First-principles data

Within r²SCAN, Sc at the Σ5 (001) twist grain boundary in bcc Mo (most stable site, one solute atom per 0.99 nm²) is found to have a nearest Mo neighbour distance from the Sc solute of 2.75 angstrom, a Bader charge of the Sc solute of 1.43 e and a Sc solute Voronoi volume of 18.3 Å^3.